Crystal	System	Method	Remark	E_form (E_F at midgap) [eV]	Thermodynamically stable charge state at E_F = E_VBM + E_g/2 [e]
cadmoselite (cadmium selenide)	Ge_Se, chemical potentials referenced to the elemental phases	rev-vdW-DF2 with HSE06 band edges	not checked against measurements	3.33	2